Computed values

Crystal  Space group  System  Functional  Result
MoRe  P3m1  -  DFT (PBE)  enthalpy of formation 0.21 eV per atom
InBi8LiTe14  P2/m, no. 10  -1.5% [010] uniaxial strain  PBE+D3(BJ)  E_strained − E_unstrained 1.131 meV per atom; uniaxial normal stress (compression negative) -0.731 GPa